Calculated properties

crystal; symmetry; case; functional; result
rhombohedral intermetallic MgPt2Zn2Ga2 (11-20) surface; R-3m; 4.3 Å thick film; DFT (PBEsol); work function 4.11 eV
rhombohedral intermetallic Ti2TaMo2 (0001) surface; R-3m; 4.6 Å thick film; EAM (force field); surface energy 1.80 J/m²
orthorhombic Rb2Co2NiS4 (rubidium cobalt nickel sulfide); Fmmm; Au_Ni defect, 1 out of 4; DFT (PBEsol); substitution energy 1.51 eV
BaCa; P4/nmm; -; HSE12s; calculated band gap 0.00 eV
monoclinic Sc8P3S4; C2/m; V_S[0] defect (site 3 of 3), 30-atom host supercell; r2SCAN meta-GGA; density of states within about 0.4 eV of the Fermi level 0.447 states/eV per atom
intermetallic Cu4Al; -; slab cut parallel to the (110) plane, around 12 Å thick, {210} surface in the parent cubic setting; HSE06 hybrid DFT; calculated band gap 0.00 eV
trigonal Ba3NbFe2O9 (barium niobium iron oxide); P-3m1; V_Fe[0] defect, 30-atom supercell, referenced to the pure elements; DFT (PBEsol); formation energy 3.78 eV
trigonal Cs2ThI6 (cesium thorium iodide); P-3m1; (0001) surface plane, 13.7 Å thick film; HISS; electron affinity 2.41 eV
Rb2CdF2Cl2; -; slab cut parallel to the (100) plane, thickness t ≈ 9 Å (ordered-cell indices); DFT (PBEsol); electron affinity 2.39 eV
orthorhombic TiCl2 (titanium chloride); Fmm2; -; r2SCAN+D3(BJ); volume 19.1 Å³ per atom
LiCuHPS4; P1; -; SG4; elastic Debye temperature 301.5 K
monoclinic intermetallic Ca5Pd2 (001) surface; C2/c; 11.3 Å thick film; r2SCAN meta-GGA; calculated band gap 0.00 eV
hexagonal intermetallic RhNi3 (0001) surface; P63/mmc; 6.1 Å thick film; r2SCAN meta-GGA; "mean distance to the nearest neighbour 2.503 Å; distance between the film's outermost nuclei 4.065 Å; shortest distance between two atoms 2.500 Å"
monoclinic ordered K0.4Li0.6I; C2/m; Mg_Li defect (4-fold site), 1 out of 9; r2SCAN+rVV10; substitution energy 2.56 eV
monoclinic Na3Tl2Br5 (sodium thallium bromide); C2/m; (100) surface plane, 6.3 Å thick film; HSE03+SOC; calculated band gap 3.61 eV
orthorhombic intermetallic NiCu3 (001) surface; Pmmn; 8.6 Å thick film; EAM (force field); surface energy 2.23 J/m²